Computed values

[r2SCAN+rVV10] amorphous C55H45 at 2.090 g/cm³ (remark: a learned potential made the glass; the glass is under strong stress): Cahill–Pohl κ_min at room temperature = 2.1 W/mK, glass-limit thermal conductivity from Cahill's formula for T ≫ ΘD = 4.3 W/mK, vL = 11.6 km/s, vT = 6.28 km/s
[r2SCAN+rVV10] a-In0.14Sb0.1Te0.76 (remark: a learned potential made the glass): mass density (ρ) = 5.802 g cm⁻³, Young modulus = 21.398 GPa, mean coordination number = 2.810, avg. bond length = 2.875 angstrom, ΔE_form = -0.065 eV/atom
[r2SCAN+rVV10] amorphous Al50Hf29Sc21 oxide (remark: a learned potential made the glass): Cahill–Pohl κ_min at room temperature = 1.1 W/mK, glass-limit thermal conductivity from Cahill's formula for T ≫ ΘD = 1.4 W/mK, vL = 6.08 km/s, vT = 3.21 km/s
[r2SCAN] a-Al0.53Sr0.3Si0.17O1.435 (remark: a learned potential made the glass): energy of formation per atom = -3.178 eV/atom